{"formula": "near-interfacial V_O in an amorphous Al2O3/InGaZnO4 bilayer, both layers amorphous", "case": "0.4 Å into the amorphous Al2O3 from interface 2, total charge +1, reaction: H in the O vacancy → the vacancy + H on a nearby anion", "xc": "HISS", "remark": "one path at one site in one model; the products have a lower arrangement; not checked against measurements", "activation energy for the reverse reaction, Ea,r [eV]": 0.59, "total-energy change from initial to final state [eV]": 1.03}
{"formula": "CHCHCCH adsorbed on the Ru (10-11) facet", "xc": "rev-vdW-DF2", "shortest C–Ru bond length between adsorbate and surface [Å]": 2.02, "r_max(C–H), adsorbate-internal bonds [Å]": 1.13, "internal C-C bond length of the adsorbate [Å]": 1.43}
{"formula": "wurtzite GaN", "sg": "P63mc", "case": "Ag on Ga's site, charge -2", "xc": "r2SCAN + T-matrix", "remark": "not checked against measurements; the defect's scattering is probably a little low; a weak resonance can come from the cell's size", "resonance frequency for phonon scattering [THz]": 2.1}
{"formula": "an O vacancy with added 2 F near the interface of amorphous Al2O3 on amorphous In3GaZn2O8", "case": "0.4 Å into the amorphous In3GaZn2O8 from interface 1", "xc": "HISS", "remark": "one site in one model; a lower structure may be missing; not checked against measurements", "Eb relative to 2 free F atoms (positive if bound), EF at the VBM of a-In3GaZn2O8 [eV]": 3.06, "EB (positive = exothermic binding) from 2 atomic F, midgap EF in a-In3GaZn2O8 [eV]": 6.25, "energy required to remove 2 F as free atoms, with EF at the CBM of amorphous In3GaZn2O8 [eV]": 9.43}
{"formula": "Ga2O3 with an amorphous structure", "case": "O atom (bonded to 3 Ga; 2.26 Å from the defect) at interstitial H (charge +1; as a hydroxyl; nearest metals Ga at 2.3 Å, Ga at 2.3 Å, Ga at 2.8 Å, Ga at 2.8 Å and Ga at 3.2 Å)", "xc": "DFT-r2SCAN", "remark": "not checked against measurements; a learned potential made the glass; without the cell's charged background, about 0.2 eV higher per unit of positive charge; with the core hole its sign may differ", "initial-state O 1s binding energy relative to the average for oxygen in the defect-free film [eV]": 0.43, "initial-state O 1s core-level binding energy shift relative to the same atom in the defect-free structure [eV]": 0.16}
{"formula": "clean (110) surface of tungsten", "case": "C atom (in CH3Al; bonded to 3 H and Al) of reacted AlMe3 (split into CH3Al (on W) and 2 × CH3 (on W)), adsorbed at a surface density of 0.88 × 10¹⁴ per cm²", "xc": "r2SCAN+rVV10", "remark": "other products may be lower", "d_C-H [Å]": 1.09, "d_C-Al [Å]": 1.96, "vertical offset Δz from the highest non-H atom of the pre-adsorption surface [Å]": 4.0}
{"formula": "Ga1 In1 O4 Zn1", "sg": "No. 10", "case": "complex of a N atom occupying an O lattice site and a Li atom occupying a Zn lattice site, Ga and Zn ordered in rows, charge +1, spin 1/2, on the O site with 2 Ga and 2 Zn at a mean 2.03 Å, about C1 symmetry, nucleus: In with 6 O at 2.09 to 2.28 Å, 3.02 Å from the atom with the most spin", "xc": "r2SCAN on HSE06 geometries", "remark": "this charge is never the stable one", "e²Qq/h of ¹¹⁵In [MHz]": 121, "Voronoi atomic spin population ρ [electrons]": 0.000}
{"formula": "wurtzite-structure AlN alloyed with In at 25% cation-site occupancy, In atoms filling entire columns along c", "case": "Al36In12N48 cell at zero stress, most favorable ferroelectric switching path found without constraints in 48 formula units", "xc": "HSE06 on r2SCAN+rVV10 geometries", "calculated energy gap (at the transition state) [eV]": 3.44}